Computed values

| Formula | Space group | Case | Theory | Remark | Result |
|---|---|---|---|---|---|
| rutile SnO₂ | - | In-on-Sn substitution, chemical potentials referenced to the elemental phases | rev-vdW-DF2 with HSE06 band edges | not checked against measurements | midgap formation energy 2.14 eV; ground-state defect charge for EF − EV = Eg/2 -1 e |
| ferroelectric LiNbO₃ | R3c | W interstitial, chemical potentials referenced to the elemental phases | r2SCAN with HSE06 band edges | a lower state may be missing; an unsure finite-size correction; the guest may have taken a host atom's site; not checked against measurements | midgap formation energy -3.93 eV; ground-state defect charge for EF − EV = Eg/2 6 e |
| 3C-SiC | F-43m | interstitial Ni, with the pure elements as reservoirs | r2SCAN with HSE06 band edges | a lower state may be missing; not checked against measurements | midgap formation energy 3.71 eV; ground-state defect charge for EF − EV = Eg/2 0.00 e |
| alpha-GeSe | Pnma | Al-on-Ge substitution, chemical potentials referenced to the elemental phases | HSE06 hybrid DFT | not checked against measurements | midgap formation energy -0.24 eV; ground-state defect charge for EF − EV = Eg/2 0.00 e; E_f(q = +1, EF = E_VBM) -0.83 eV; E_f(q = 0, EF = E_VBM) -0.24 eV; E_f(q = -1, EF = E_VBM) 0.47 eV |
| 2H-WS₂ | - | F-on-S substitution, chemical potentials referenced to the elemental phases | rev-vdW-DF2 with HSE06 band edges | not checked against measurements | midgap formation energy 0.02 eV; ground-state defect charge for EF − EV = Eg/2 1 e |
| rhombohedral Bi₂Te₃ | - | B-on-Bi substitution, chemical potentials referenced to the elemental phases | r2SCAN+rVV10 with HSE06 band edges | not checked against measurements | midgap formation energy 2.34 eV; ground-state defect charge for EF − EV = Eg/2 0.00 e |
| rhombohedral zinc indium gallium oxide (ZnInGaO₄) | R3m | Fe interstitial, chemical potentials referenced to the elemental phases | rev-vdW-DF2 with HSE06 band edges | a lower state may be missing; the guest may have taken a host atom's site; an unsure finite-size correction; not checked against measurements | midgap formation energy 0.30 eV; ground-state defect charge for EF − EV = Eg/2 3 e |
| beta-Si₃N₄ | P6₃/m | Sn-on-Si substitution, chemical potentials referenced to the elemental phases | r2SCAN with HSE06 band edges | not converged with the cell's size; not checked against measurements | midgap formation energy 4.46 eV; ground-state defect charge for EF − EV = Eg/2 0.00 e |
| indium arsenide (InAs) | - | S-on-As substitution, chemical potentials referenced to the elemental phases | r2SCAN+rVV10 with HSE06 band edges | not checked against measurements | midgap formation energy -0.88 eV; ground-state defect charge for EF − EV = Eg/2 1 e |
| tetragonal ordered Ge₀.₂₅Si₀.₇₅ | P4̄m2 | Li-on-Ge substitution, ordered compound, μi set to the pure elements | HSE06 hybrid DFT | not checked against measurements | midgap formation energy 3.41 eV; ground-state defect charge for EF − EV = Eg/2 0.00 e; E_f(q = +1, EF = E_VBM) 3.24 eV; E_f(q = 0, EF = E_VBM) 3.41 eV; E_f(q = -1, EF = E_VBM) 3.91 eV; E_f(q = -2, EF = E_VBM) 4.64 eV |
| cristobalite-like GeSe2 | I-42d | Ta on Ge's site, with the pure elements as reservoirs | r2SCAN+rVV10 with HSE06 band edges | not checked against measurements | midgap formation energy -0.36 eV; ground-state defect charge for EF − EV = Eg/2 0.00 e |
| bixbyite In₂O₃ | Ia3̄ | Ce-on-In substitution, Wyckoff position 24d, 6 O neighbors, mean distance 2.19 Å, chemical potentials referenced to the elemental phases (Δμi = 0) | rev-vdW-DF2 with HSE06 band edges | not checked against measurements | midgap formation energy -5.53 eV; ground-state defect charge for EF − EV = Eg/2 1 e |
| zircon (ZrSiO₄) | - | Ar interstitial, chemical potentials referenced to the elemental phases | r2SCAN with HSE06 band edges | a lower state may be missing; not checked against measurements | midgap formation energy 7.51 eV; ground-state defect charge for EF − EV = Eg/2 0.00 e |
| cubic AlP | - | N interstitial, chemical potentials referenced to the elemental phases | r2SCAN with HSE06 band edges | a lower state may be missing; not checked against measurements | midgap formation energy 1.67 eV; ground-state defect charge for EF − EV = Eg/2 0.00 e |
| tetragonal BaTiO3 | P4mm | N on O's site, on the 2c site with 2 Ti neighbours at a mean 1.99 Å, in the growth that favours it most, with chemical potentials relative to the elements of -1.03 eV for N and -4.11 eV for O | r2SCAN with HSE06 band edges | the perfect host is probably unstable at 0 K; not checked against measurements | midgap formation energy 1.92 eV |
| alpha-SnO | P4/nmm | Na on Sn's site, with the pure elements as reservoirs | r2SCAN+rVV10 with HSE06 band edges | an unsure finite-size correction; not checked against measurements | midgap formation energy -1.08 eV; ground-state defect charge for EF − EV = Eg/2 -1 e |
| monoclinic ordered Hf₀.₅Zr₀.₅O₂ | P2₁ | Mg-on-Hf substitution, ordered compound, μi set to the pure elements | rev-vdW-DF2 with HSE06 band edges | not checked against measurements | midgap formation energy 3.75 eV; ground-state defect charge for EF − EV = Eg/2 -2 e |
| alpha-Ga2O3 | R-3c | B on O's site, with the pure elements as reservoirs | r2SCAN with HSE06 band edges | not checked against measurements | midgap formation energy 2.25 eV; ground-state defect charge for EF − EV = Eg/2 3 e |
| rhombohedral lead zirconium titanium oxide (Pb₂ZrTiO₆) | R3m | P-on-Ti substitution, chemical potentials referenced to the elemental phases | r2SCAN with HSE06 band edges | not checked against measurements | midgap formation energy 4.88 eV; ground-state defect charge for EF − EV = Eg/2 1 e |
| zinc-blende BN | - | Ru interstitial, chemical potentials referenced to the elemental phases | r2SCAN with HSE06 band edges | a lower state may be missing; an unsure finite-size correction; not checked against measurements | midgap formation energy 17.50 eV; ground-state defect charge for EF − EV = Eg/2 2 e |
| monoclinic HfO₂ | P2₁/c | Cu interstitial, chemical potentials referenced to the elemental phases | r2SCAN with HSE06 band edges | a lower state may be missing; not checked against measurements | midgap formation energy 2.62 eV; ground-state defect charge for EF − EV = Eg/2 1 e |
| monoclinic As₂Se₃ | P2₁/c | O-on-Se substitution, Wyckoff site 4e with 2 As neighbors at an average distance of 2.41 Å, chemical potentials set to those of the pure elements | HSE06 hybrid DFT | a lower state may be missing; not checked against measurements | midgap formation energy -1.42 eV; ground-state defect charge for EF − EV = Eg/2 0.00 e; E_f(q = 0, EF = E_VBM) -1.42 eV |
| aluminum antimonide (AlSb) | - | Cl-on-Sb substitution, chemical potentials referenced to the elemental phases | rev-vdW-DF2 with HSE06 band edges | not checked against measurements | midgap formation energy 0.31 eV; ground-state defect charge for EF − EV = Eg/2 0.00 e |
| sapphire (Al₂O₃) | - | In-on-Al substitution, chemical potentials referenced to the elemental phases | rev-vdW-DF2 with HSE06 band edges | not checked against measurements | midgap formation energy 5.36 eV; ground-state defect charge for EF − EV = Eg/2 0.00 e |
| aluminum arsenide (AlAs) | - | Ta interstitial, chemical potentials referenced to the elemental phases | r2SCAN with HSE06 band edges | a lower state may be missing; not checked against measurements | midgap formation energy 3.54 eV; ground-state defect charge for EF − EV = Eg/2 2 e |
| triclinic ordered GeSe₀.₇₅S₀.₂₅ | P1̄ | B-on-Ge substitution, chemically ordered alloy, 2i position bonded to 3 selenium atoms at 2.55 Å on average, referenced to the pure elemental phases | rev-vdW-DF2 with HSE06 band edges | not checked against measurements | midgap formation energy 1.56 eV; ground-state defect charge for EF − EV = Eg/2 1 e |
| sinoite (Si₂ON₂) | - | As-on-Si substitution, chemical potentials referenced to the elemental phases | HSE06 hybrid DFT | not checked against measurements | midgap formation energy 5.93 eV; ground-state defect charge for EF − EV = Eg/2 1 e; E_f(q = +1, EF = E_VBM) 2.64 eV; E_f(q = -1, EF = E_VBM) 9.96 eV; E_f(q = -3, EF = E_VBM) 21.15 eV; E_f(q = -4, EF = E_VBM) 27.73 eV |
| gallium nitride (GaN) | - | Ce-on-Ga substitution, chemical potentials referenced to the elemental phases | r2SCAN with HSE06 band edges | not checked against measurements | midgap formation energy -0.37 eV; ground-state defect charge for EF − EV = Eg/2 1 e |
| monoclinic ordered In₀.₁₂₅Al₀.₈₇₅N | Cm | Ta-on-In substitution, ordered compound, μi set to the pure elements | HSE06 hybrid DFT | a hybrid suits this metal reservoir poorly; not checked against measurements | midgap formation energy -1.99 eV; ground-state defect charge for EF − EV = Eg/2 2 e; E_f(q = +2, EF = E_VBM) -6.54 eV; E_f(q = +1, EF = E_VBM) -3.17 eV; E_f(q = 0, EF = E_VBM) 0.97 eV |
| CuAu-ordered Ga₀.₅Al₀.₅As | P4̄m2 | Ti interstitial, ordered compound, μi set to the pure elements | r2SCAN with HSE06 band edges | a lower state may be missing; not checked against measurements | midgap formation energy 1.33 eV; ground-state defect charge for EF − EV = Eg/2 1 e |
| zinc-blende Ge₀.₅Si₀.₅ | - | Sc-on-Ge substitution, chemical potentials referenced to the elemental phases | r2SCAN with HSE06 band edges | not checked against measurements | midgap formation energy 2.14 eV; ground-state defect charge for EF − EV = Eg/2 -1 e |
| cubic Y₂O₃ | - | K interstitial, chemical potentials referenced to the elemental phases | HSE06 hybrid DFT | a lower state may be missing; not checked against measurements | midgap formation energy 2.66 eV; ground-state defect charge for EF − EV = Eg/2 1 e; E_f(q = +1, EF = E_VBM) -0.17 eV; E_f(q = 0, EF = E_VBM) 4.61 eV |